alpha-ZrSi, (010) slab, 5.7 Å thick film | PET-OMAD-S (machine-learned potential) | surface energy: 1.97 J/m²
Ru2Ni in P-3m1, (11-20) slab, 5.3 Å thick film | DFT-PBE (remark: doubtful: it includes the strain energy of another functional's geometry) | surface energy: 2.55 J/m²
NbWMo2 in Cmm2, (010) surface, 9.1 Å film | DFT-PBEsol (remark: doubtful: it includes the strain energy of another functional's geometry) | surface energy: 3.21 J/m²
alpha-Li2O, (111) slab, 7.9 Å thick film | DFT-r2SCAN (remark: doubtful: it includes the strain energy of another functional's geometry) | surface energy: 0.63 J/m²
HfO2 in P42/nmc, (100) slab, 5.4 Å thick film | PET-OMat-S (machine-learned potential) | surface energy: 1.76 J/m²
AgIn in C2/m, (100) slab, 14.3 Å thick film | DFT-PBEsol (remark: doubtful: the cells may differ in a second way, such as a distortion that only some of them made, so their differences needn't come from the stated change) | surface energy: 0.60 J/m²
InGaTe2 in R-3m, (11-20) surface, 4.3 Å film | PET-MAD-S 1.6 (machine-learned potential) | surface energy: 0.15 J/m²
Ga3P2Sb in Imm2, (010) slab, 6.1 Å thick film | DFT-PBE | surface energy: 0.72 J/m²
PtNiAl2 in P21, (100) surface, 4.7 Å film | DFT-PBE (remark: doubtful: it includes the strain energy of another functional's geometry) | surface energy: 1.50 J/m²
ZrGeSb in P4/nmm, (101) slab, 6.9 Å thick film | DFT-PBEsol | surface energy: 1.37 J/m²
theta-Al2O3 in C2/m, (001) slab, 10.9 Å thick film | MACE-MPA-0 (machine-learned potential) | surface energy: 1.35 J/m²; vs lab value: Al2O3 (phase not stated): mean surface energy = 0.9 J/m²
fcc Fe in Fm-3m, (001) surface, 5.2 Å film | PW91 (remark: not the ground state; doubtful: it includes the strain energy of another functional's geometry) | surface energy: 1.95 J/m²; vs lab value: Fe (γ, Fm-3m): mean surface energy = 2.15 J/m² (high temperature, printed temperature unit doubtful)
ordered K0.8Na0.2Cl in C2/m, (100) slab, 12.8 Å thick film | PBE+D3(BJ) (remark: doubtful: it includes the strain energy of another functional's geometry) | surface energy: 0.47 J/m²
AgZr2 in I4/mmm, (001) surface, 12.1 Å film | PET-MAD-S 1.6 (machine-learned potential) | surface energy: 2.53 J/m²
MgSiN2 in R-3m, (11-20) slab, 4.2 Å thick film | DFT-PBE (remark: doubtful: it includes the strain energy of another functional's geometry) | surface energy: 2.56 J/m²
NiCoB2 in P21/m, (001) slab, 10.7 Å thick film | DFT-PBEsol | surface energy: 2.59 J/m²
ReSTe in F-43m, (001) slab, 15.3 Å thick film | SCAN (remark: doubtful: it includes the strain energy of another functional's geometry) | surface energy: 0.61 J/m²
TaNb2 in Fmmm, (001) slab, 21.1 Å thick film | LDA (VWN) (remark: doubtful: it includes the strain energy of another functional's geometry) | surface energy: 2.34 J/m²
TiIrSi2 in P21/m, (010) slab, 6.0 Å thick film | DFT-PBE (remark: doubtful: it includes the strain energy of another functional's geometry) | surface energy: 1.39 J/m²
ordered InP0.6As0.4 in R3m, (11-20) slab, 4.2 Å thick film | PET-OMat-S (machine-learned potential) | surface energy: 0.42 J/m²
Pt2Si in I4/mmm, (101) slab, 9.9 Å thick film | DFT-PBE | surface energy: 1.24 J/m²
C54-TiSi2, (001) slab, 10.7 Å thick film | MACE-MPA-0 (machine-learned potential) | surface energy: 1.76 J/m²
rock-salt ScN in Fm-3m, (001) surface, 15.8 Å film | PET-OMAD-S (machine-learned potential) | surface energy: 1.36 J/m²
AgAl3 in C2/m, (001) slab, 14.9 Å thick film | EAM (force field) | surface energy: 1.03 J/m²